[optB88-vdW//rev-vdW-DF2] the reaction CHCOH* → CCOH* + H* on Ru(10-11) (remark: the same calculation in rev-vdW-DF2 missed its lab check): intrinsic activation energy of the surface step, from the adsorbed reactant = 0.78 eV, apparent activation barrier, referenced to the gas-phase reactant = -3.08 eV
[rev-vdW-DF2] reaction Ti(CH3)CpCl2* → TiCpCl2* + CH3* on Al-terminated γ-TiAl(110) (remark: this method missed its lab check; the barrier may be far too high, as the path may not begin at the reactant's lowest pose; DFT didn't follow the whole path): intrinsic activation energy of the surface step, from the adsorbed reactant = 0.58 eV
[rev-vdW-DF2] bond scission of adsorbed SiBr₃ that gives SiBr₂* and Br* on molybdenum (111) (remark: this method missed its lab check): intrinsic activation energy of the surface step, from the adsorbed reactant = 0.13 eV
[rev-vdW-DF2] reaction Ir(MeCp)(chd)* → Ir(cyclo[C(CH2)CHCHCHCH])(chd)* + H* on Ir(111) precovered with 5.0 O per nm², 1.61 nm² cell, chd: 1,3-cyclohexadiene (remark: this method missed its lab check on clean surfaces' barriers): intrinsic activation energy of the surface step, from the adsorbed reactant = 0.79 eV, change in apparent activation energy relative to the clean surface, both measured from the gas phase = -0.01 eV
[r2SCAN+rVV10//rev-vdW-DF2] surface step cyclo[CH(SiH₃)CHCHCHCH]* → (Cp)* + SiH₃* on the Ru/Si-terminated CsCl-type RuSi(110) surface (remark: the same calculation in rev-vdW-DF2 missed its lab check; it probably has a faster way to split): intrinsic activation energy of the surface step, from the adsorbed reactant = 1.04 eV, apparent activation barrier, referenced to the gas-phase reactant = -1.65 eV
[RPBE//rev-vdW-DF2] reaction Ta((CH3)3CN)(N(CH3)2)3* → Ta(CH3C(CH2)(CH3)N)(N(CH3)2)3* + H* on Si-terminated TaSi2(10-12) (remark: the reactant is unbound in this method, so this means little): intrinsic activation energy of the surface step, from the adsorbed reactant = 2.35 eV
[RPBE//rev-vdW-DF2] bond scission of adsorbed CH₂CHCH that gives CHCHCH* and H* on rhodium (211): intrinsic activation energy of the surface step, from the adsorbed reactant = 0.66 eV
[r2SCAN+rVV10//rev-vdW-DF2] reaction CHC* → CH* + C* on Al/Sc-terminated Al3Sc(111) precovered with 13.8 N per nm², 1.16 nm² cell (remark: the same calculation in rev-vdW-DF2 missed its lab check on clean surfaces' barriers; the surface itself rearranges; the layer rearranges into a lower form than its reference; the layer has a lower arrangement that the search missed; the barrier may be too high, as the path starts above the reactants' lowest state; counts from the reactant's rearranged layer; the top may be too high, as its layer is in a higher form than the reactant's; the layer is metastable): intrinsic activation energy of the surface step, from the adsorbed reactant = 3.05 eV
[optB88-vdW//rev-vdW-DF2] the reaction SiCl* → Cl* + Si* on Ni-terminated δ-Ni2Si(100) (axes b < a < c) (remark: the same calculation in rev-vdW-DF2 missed its lab check; the saddle is mainly another motion than the bond's breaking): intrinsic activation energy of the surface step, from the adsorbed reactant = 0.35 eV
[RPBE//rev-vdW-DF2] fragmentation of surface-bound SiH₂CH₃ into surface-bound CH₃ and SiH₂ on the Si-terminated (021) plane of C49-type TiSi₂ (a shortest, b longest): intrinsic activation energy of the surface step, from the adsorbed reactant = 1.45 eV
[optB88-vdW//rev-vdW-DF2] CH₃OH(ads) → CH₃(ads) + OH(ads) on hexagonal MoSi₂(101̄1) (Si termination) (remark: the same calculation in rev-vdW-DF2 missed its lab check; a structure isn't fully relaxed): intrinsic activation energy of the surface step, from the adsorbed reactant = 0.84 eV, apparent activation barrier, referenced to the gas-phase reactant = 0.21 eV
[RPBE//rev-vdW-DF2] elementary step HN(CH₃)₂* → N(CH₃)₂* + H* on β-Mo₂N(001) (Mo/N termination): intrinsic activation energy of the surface step, from the adsorbed reactant = 1.20 eV, apparent activation barrier, referenced to the gas-phase reactant = 0.65 eV
[r2SCAN+rVV10//rev-vdW-DF2] reaction Al(N(CH3)2)2(Cp)* → Al(N(CH3)2)2* + (Cp)* on Al-terminated Al3Ti(110) (remark: the same calculation in rev-vdW-DF2 missed its lab check; the barrier may be too low, as DFT didn't follow the whole path): intrinsic activation energy of the surface step, from the adsorbed reactant = 0.55 eV, apparent activation barrier, referenced to the gas-phase reactant = -2.28 eV
[r2SCAN+rVV10//rev-vdW-DF2] reaction Cu(cyclo[CCH2CH2CHCHCH2CH2CH])(hfac)* → Cu(hfac)* + cyclo[CCH2CH2CHCHCH2CH2CH]* on Al-terminated θ-CuAl2(001), hfac: hexafluoroacetylacetonate (remark: the same calculation in rev-vdW-DF2 missed its lab check; the surface itself rearranges; the saddle has no imaginary mode on a rigid slab): intrinsic activation energy of the surface step, from the adsorbed reactant = 1.23 eV
[optB88-vdW//rev-vdW-DF2] reaction Ni(iPr-amd)* → Ni(CH3CH(CH3)NC(CH3)NC(CH3)CH3)* + H* on Al/Ni-terminated NiAl(110), iPr-amd: N,N'-diisopropylacetamidinate (remark: the same calculation in rev-vdW-DF2 missed its lab check): intrinsic activation energy of the surface step, from the adsorbed reactant = 1.39 eV
[rev-vdW-DF2] dissociation of adsorbed CH₂NH₂ into CHNH₂* and H* on Si-terminated CoSi₂(111) (remark: this method missed its lab check): intrinsic activation energy of the surface step, from the adsorbed reactant = 0.51 eV